grumiplucite (Bi₂HgS₄) was studied in r2SCAN+rVV10, where its shear modulus equals 15 GPa and its modulus of elasticity in tension equals 39 GPa.

LaFe4Al8 (space group I4/mmm) was studied in r2SCAN meta-GGA, where its shear modulus equals 80 GPa and its modulus of elasticity in tension equals 192 GPa.

α-SrUO₄ was studied in r2SCAN meta-GGA, where its shear modulus equals 55 GPa and its modulus of elasticity in tension equals 148 GPa.

Within DFT (PBEsol), BaLa₃Te₄ (space group Cmmm, #65) is found to have a shear modulus of 25 GPa and a modulus of elasticity in tension of 65 GPa.

Within r2SCAN meta-GGA, Gd₃N₂Se (space group P3̄m1, #164) is found to have a shear modulus of 80 GPa and a modulus of elasticity in tension of 197 GPa.

Within r2SCAN meta-GGA, FePt8Ga7Sn8 (space group F-43m) is found to have a shear modulus of 26 GPa and a modulus of elasticity in tension of 72 GPa.

Within r2SCAN meta-GGA, LiNi₃Ga₄ (space group R3̄m, #166) is found to have a shear modulus of 47 GPa and a modulus of elasticity in tension of 128 GPa.

LiMnF₆ (space group R3̄, #148) was studied in r2SCAN+rVV10, where its shear modulus equals 25 GPa and its modulus of elasticity in tension equals 58 GPa.

Within r2SCAN+rVV10, Hg₇Cd₂₄AuTe₃₂ (space group P4̄2m, #111) is found to have a shear modulus of 11 GPa and a modulus of elasticity in tension of 30 GPa.

Ag₁₆In₁₅TaTe₂₄Se₈ (space group P1, #1) was studied in r2SCAN+rVV10, where its shear modulus equals 13 GPa and its modulus of elasticity in tension equals 36 GPa.

Within r2SCAN meta-GGA, Mn₆Co₅Ga (space group Cmmm, #65) is found to have a shear modulus of 100 GPa and a modulus of elasticity in tension of 246 GPa.

Sm₂MnTiO₆ (space group P2₁/c, #14) was studied in r2SCAN+U, where its shear modulus equals 77 GPa and its modulus of elasticity in tension equals 201 GPa.

Within r2SCAN+rVV10, RbBa₂Ta₃O₁₀ (space group P4/mmm, #123) is found to have a shear modulus of 34 GPa and a modulus of elasticity in tension of 91 GPa.

Y₂RhZn (space group P2₁/m, #11) was studied in r2SCAN meta-GGA, where its shear modulus equals 20 GPa and its modulus of elasticity in tension equals 56 GPa.

Within r2SCAN meta-GGA, CaLaPt2 (space group Amm2) is found to have a shear modulus of 29 GPa and a modulus of elasticity in tension of 78 GPa.

BaPb(BO₃)₂ (space group R3̄, #148) was studied in r2SCAN meta-GGA, where its shear modulus equals 35 GPa and its modulus of elasticity in tension equals 94 GPa.

Within r2SCAN meta-GGA, Ti₃NbAs₂ (space group I4mm, #107) is found to have a shear modulus of 72 GPa and a modulus of elasticity in tension of 186 GPa.

Sc₈CoNi₂ (space group C2/m, #12) was studied in r2SCAN meta-GGA, where its shear modulus equals 32 GPa and its modulus of elasticity in tension equals 85 GPa.

Within r2SCAN meta-GGA, MnOs₃ (space group Pmmm, #47) is found to have a shear modulus of 202 GPa and a modulus of elasticity in tension of 501 GPa.

Ba₃Al₂P₄ (space group Pnma, #62) was studied in r2SCAN+rVV10, where its shear modulus equals 27 GPa and its modulus of elasticity in tension equals 69 GPa.

Within r2SCAN+U, Ni₂Ge₃O₈ (space group C2/m, #12) is found to have a shear modulus of 80 GPa and a modulus of elasticity in tension of 207 GPa.

Mg3InGaO6 (space group R3m) was studied in r2SCAN meta-GGA, where its shear modulus equals 59 GPa and its modulus of elasticity in tension equals 156 GPa.

Within DFT (PBEsol), Ti₄CN (space group Imma, #74) is found to have a shear modulus of 52 GPa and a modulus of elasticity in tension of 140 GPa.

Mn₄Fe₂Ga₃ (space group P3̄m1, #164) was studied in r2SCAN meta-GGA, where its shear modulus equals 45 GPa and its modulus of elasticity in tension equals 118 GPa.